| Crystal | Space group | Case | Theory | Remark | Result |
|---|---|---|---|---|---|
| TiSTe | R-3m, No. 166 | - | PBEsol+SOC | - | density of states N(E) averaged over approximately EF ± 0.2 eV 0.450 states/eV per atom |
| Ti-Mo-Zn compound Ti2MoZn3 | P4/mmm, No. 123 | - | rev-vdW-DF2 | - | density of states N(E) averaged over approximately EF ± 0.2 eV 0.850 states/eV per atom |
| Ta-Nb-W-Ru compound Ta2NbWRu2 | Cmmm, No. 65 | -1.5% axial strain in the [001] direction | DFT-HSE06 | - | density of states N(E) averaged over approximately EF ± 0.2 eV 0.387 states/eV per atom; strain energy per atom 4.612 meV per atom; uniaxial normal stress (compression negative) -6.147 GPa |
| Nb-Ru compound Nb3Ru | Fm-3m, No. 225 | - | HISS | - | density of states N(E) averaged over approximately EF ± 0.2 eV 0.487 states/eV per atom; avg. Fermi velocity vF 5.983 10⁵ m/s |
| Sr-Ca-Ag compound SrCa2Ag | P4mm, No. 99 | - | r2SCAN+SOC | - | density of states N(E) averaged over approximately EF ± 0.2 eV 0.930 states/eV per atom; avg. Fermi velocity vF 3.688 10⁵ m/s |
| lanthanum manganese cobalt silicide (La2MnCoSi6) | Amm2, No. 38 | - | DFT-HSE06 | - | density of states N(E) averaged over approximately EF ± 0.2 eV 0.256 states/eV per atom |
| Ta-Ni compound TaNi5 | C2/m, No. 12 | - | r2SCAN+rVV10 | - | density of states N(E) averaged over approximately EF ± 0.2 eV 0.774 states/eV per atom |
| LaCoNiP2 | I-4m2 | +1% biaxial strain in the (001) plane | DFT (LDA) | - | density of states N(E) averaged over approximately EF ± 0.2 eV 1.050 states/eV per atom; spin polarization near the Fermi level -14.61 %; maximum local spin moment 0.364 Bohr magnetons |
| Cd-Zn-Al compound CdZn4Al2 | C2/m, No. 12 | - | DFT (LDA) | doubtful | density of states N(E) averaged over approximately EF ± 0.2 eV 0.329 states/eV per atom |
| W6GeSi2 | P-62m, No. 189 | lattice fixed to that of Ti6GeSi2 | DFT (LDA) | - | density of states N(E) averaged over approximately EF ± 0.2 eV 0.633 states/eV per atom |
| tantalum rhodium boride (TaRh2B4) | Immm, No. 71 | ε = +1.5% along [001], all other strain components zero | DFT-HSE06 | - | density of states N(E) averaged over approximately EF ± 0.2 eV 0.177 states/eV per atom; strain energy per atom 3.857 meV per atom; uniaxial normal stress (compression negative) 8.689 GPa |
| LaAg2Sn2 | I4/mmm | - | DFT-PBEsol | - | density of states N(E) averaged over approximately EF ± 0.2 eV 0.270 states/eV per atom; elastic stiffness constant C11 110.2 GPa; elastic stiffness constant C12 54.09 GPa; elastic stiffness constant C13 64.82 GPa; elastic stiffness constant C33 120.5 GPa; elastic stiffness constant C44 -10.92 GPa |
| Hf-Pd-Cd compound HfPd6Cd | P4/mmm, No. 123 | lattice fixed to that of HfPd6In | DFT-HSE06 | - | density of states N(E) averaged over approximately EF ± 0.2 eV 0.328 states/eV per atom |
| HfNb2N | P4/nmm | +2% biaxial strain in the (001) plane | DFT-HSE06 | doubtful: the average over energy may be far from the value at the Fermi level itself, and can even change the other way | density of states N(E) averaged over approximately EF ± 0.2 eV 0.564 states/eV per atom |
| ordered NbZr0.5Ti0.5N2 | P3m1, No. 156 | lattice fixed to that of Hf2ZrTiN4 | vdW-DF3-opt2 | - | density of states N(E) averaged over approximately EF ± 0.2 eV 0.350 states/eV per atom |
| zirconium aluminum phosphide (Zr6Al2P) | P-62m, No. 189 | - | DFT-r2SCAN | - | density of states N(E) averaged over approximately EF ± 0.2 eV 0.901 states/eV per atom |
| Hf2V2N3 | Imm2 | - | r2SCAN+SOC | - | density of states N(E) averaged over approximately EF ± 0.2 eV 0.538 states/eV per atom |
| Ca-In-Zn compound CaIn4Zn2 | I4/mmm, No. 139 | - | DFT-r2SCAN | - | density of states N(E) averaged over approximately EF ± 0.2 eV 0.282 states/eV per atom |
| Pt-Ag-Cu compound PtAg2Cu3 | P-6m2, No. 187 | - | AM05 | - | density of states N(E) averaged over approximately EF ± 0.2 eV 0.336 states/eV per atom |
| V4S3O3 | C2, No. 5 | - | DFT-PBEsol | - | density of states N(E) averaged over approximately EF ± 0.2 eV 0.736 states/eV per atom; spin polarization near the Fermi level 88.44 % |
| Ti-Rh-Pd-Cu compound TiRhPdCu | Pmmm, No. 47 | - | DFT-r2SCAN | - | density of states N(E) averaged over approximately EF ± 0.2 eV 0.231 states/eV per atom; avg. Fermi velocity vF 3.620 10⁵ m/s; orientationally averaged unscreened plasma frequency 2.729 eV; product of resistivity and electron mean free path, averaged over directions 34.02 10⁻¹⁶ Ω m² |
| zirconium molybdenum carbide (ZrMo2C) | Cmmm, No. 65 | lattice fixed to that of ZrTa2C | SG4 | - | density of states N(E) averaged over approximately EF ± 0.2 eV 0.950 states/eV per atom; avg. Fermi velocity vF 3.134 10⁵ m/s |
| Sr-Cd-Sn compound SrCdSn | P6_3mc, No. 186 | - | r2SCAN+rVV10+SOC | - | density of states N(E) averaged over approximately EF ± 0.2 eV 0.067 states/eV per atom |
| Sc-Ir-Co-In compound ScIrCoIn | F-43m, No. 216 | - | OFR2 | - | density of states N(E) averaged over approximately EF ± 0.2 eV 0.395 states/eV per atom; avg. Fermi velocity vF 2.877 10⁵ m/s |
| Mn-Ni-Ga compound MnNi3Ga2 | P-3m1, No. 164 | - | LDA (VWN) | - | density of states N(E) averaged over approximately EF ± 0.2 eV 0.608 states/eV per atom; spin polarization near the Fermi level -26.68 %; maximum local spin moment 3.210 Bohr magnetons |
| Sr-Zn-Al compound Sr2ZnAl7 | P-4m2, No. 115 | - | DFT (LDA) | - | density of states N(E) averaged over approximately EF ± 0.2 eV 0.223 states/eV per atom |
| Hf-Ni-Zn compound HfNi3Zn4 | I4/mmm, No. 139 | - | DFT (LDA) | - | density of states N(E) averaged over approximately EF ± 0.2 eV 0.463 states/eV per atom |
| Y-Ni-In-Al compound Y3NiIn2Al3 | P-62m, No. 189 | - | DFT-HSE06 | - | density of states N(E) averaged over approximately EF ± 0.2 eV 0.244 states/eV per atom |
| Mg-Y-Au compound MgYAu2 | Fm-3m, No. 225 | - | SCAN | - | density of states N(E) averaged over approximately EF ± 0.2 eV 0.464 states/eV per atom; avg. Fermi velocity vF 8.419 10⁵ m/s |
| ordered Ti0.5Zr0.5Ni | Amm2, No. 38 | lattice fixed to that of ScZrNi2 | DFT-r2SCAN | - | density of states N(E) averaged over approximately EF ± 0.2 eV 0.881 states/eV per atom; avg. Fermi velocity vF 2.606 10⁵ m/s; orientationally averaged unscreened plasma frequency 3.550 eV; product of resistivity and electron mean free path, averaged over directions 12.18 10⁻¹⁶ Ω m² |
| Ru-Co-Ga compound RuCoGa2 | P4/mmm, No. 123 | - | DFT-r2SCAN | - | density of states N(E) averaged over approximately EF ± 0.2 eV 0.371 states/eV per atom; avg. Fermi velocity vF 5.735 10⁵ m/s; orientationally averaged unscreened plasma frequency 5.450 eV; Drude ħω_p (ab-plane component) 5.507 eV; Drude plasma energy ħω_p along the c axis 5.333 eV; product of resistivity and electron mean free path, averaged over directions 11.08 10⁻¹⁶ Ω m² |
| Rh-Au-Zn compound Rh2AuZn3 | Cmmm, No. 65 | - | DFT-HSE06 | - | density of states N(E) averaged over approximately EF ± 0.2 eV 0.141 states/eV per atom |